DFT results

crystal	space group	functional	remark	result
intermetallic La8RhIr5	I-4, No. 82	r2SCAN meta-GGA	metallic, and in good metals electrons carry most of the heat	Pugh's ratio B/G 3.71; longitudinal wave speed c_L 3.10 km/s; shear sound velocity 1.38 km/s; average speed of sound 1.56 km/s; characteristic Debye temperature Θ 157 K; lower limit of lattice thermal conductivity 0.37 W/m-K
Ag2K2TeO6	C2/m, No. 12	r2SCAN meta-GGA	-	hole effective mass along the a axis 4.1 m_e; m*_h,b 5.4 m_e
intermetallic SrCuSn3	Cmcm, No. 63	r2SCAN meta-GGA	-	bare plasma frequency ω_pl 4.38 eV; root-mean-square Fermi velocity 7.74 ×10⁵ m/s; ρ_0λ product 21.4 ×10⁻¹⁶ Ω m²; min. plasma freq. 2.09 eV; ħω_p (max) 5.20 eV; ρλ product along the best axis 15.5 ×10⁻¹⁶ Ω m²
potassium polonide	Fm-3m, No. 225	r²SCAN + SOC	-	hole-band spin splitting 0.00 meV; spin-splitting parameter α of the valence band 0.00 eV Å; SOC-induced conduction-band spin splitting 0.00 meV; spin-splitting parameter α of the conduction band 0.00 eV Å
Y2Pt3Ge	R-3m	r2SCAN meta-GGA	-	L* value 79; CIE a* 2; CIELAB b* (+ yellow, − blue) 6; chroma (C*_ab) 6
Sc4Rh2Ga	R-3m	r2SCAN meta-GGA	-	density of states at the Fermi level 0.55 per eV per atom
intermetallic Zr3Cu2Zn	Cmmm, No. 65	r2SCAN meta-GGA	-	unscreened intraband plasma energy 3.13 eV; minimum principal-axis bare plasma energy ħω_p,min 3.00 eV; energy of the lowest-lying plasmon 14.64 eV; negative of the ratio of the real to the imaginary part of the permittivity at 633 nm 0.01; solar-weighted absorptance of an optically thick sample 44 %; visible transmittance T_vis at a film thickness of 10 nm 27 %
Co3P4O14	P21/c, No. 14	r²SCAN+U	-	energy above the hull (EAH) 42 meV atom⁻¹; density 3.57 g/cm^3
rubidium lithium uranium sulfide (Rb2Li2US4)	C2/m, No. 12	r²SCAN+rVV10	-	principal EFG component V_zz at the Rb site -2.47 ×10²¹ V/m²; EFG asymmetry (Rb) 0.11; absolute value of the nuclear quadrupole coupling constant of rubidium 7.99 MHz; highest ν_NQR(Rb) 4.00 MHz; principal EFG component V_zz at the Li site -0.044 ×10²¹ V/m²; EFG asymmetry (Li) 0.76
ytterbium americium oxide (YbAmO4)	R-3m, No. 166	r2SCAN meta-GGA	-	density of states at the Fermi level 0.28 per eV per atom
BaPaP2O8	C2/c, No. 15	r2SCAN meta-GGA	-	principal EFG component V_zz at the Ba site -9.06 ×10²¹ V/m²; EFG asymmetry (Ba) 0.28; absolute value of the nuclear quadrupole coupling constant of barium 51.7 MHz; highest ν_NQR(Ba) 26.2 MHz; principal EFG component V_zz at the P site -0.62 ×10²¹ V/m²; EFG asymmetry (P) 0.68
titanium tantalum tin carbide (TiTaSnC)	P-6m2, No. 187	r2SCAN meta-GGA	-	density of states at the Fermi energy including spin-orbit interaction 0.57 per eV per atom
Ta2Se3S6	P-1, No. 2	r²SCAN+rVV10	-	energy separation between the two highest valence bands 0.24 eV
full-Heusler GaCrCo2	-	r2SCAN meta-GGA	metallic, and in good metals electrons carry most of the heat	Wiedemann–Franz estimate of the electron thermal conductivity in PBEsol at 300 K 15 W/m-K; Pugh's ratio B/G 2.31; longitudinal wave speed c_L 6.27 km/s; shear sound velocity 3.28 km/s; average speed of sound 3.67 km/s; characteristic Debye temperature Θ 486 K; lower limit of lattice thermal conductivity 1.4 W/m-K
TcCs5O4Cl2	Amm2, No. 38	r²SCAN+rVV10 shifted to the HSE06 gap	-	refractive index n (λ → ∞) 1.74; ion-clamped dielectric constant 3.03; refractive index n (λ = 589 nm) 1.78; double refraction at long wavelengths 0.029; Δn at 589 nm 0.036; ν_d 16
RbSiHSe3	C2/m	r²SCAN+rVV10 shifted to the HSE06 gap	-	refractive index n at 24° from [100] (λ = 589 nm) 2.24; n (E ∥ b, λ = 589 nm) 2.29; refractive index at 589 nm at 44° to the c axis 2.54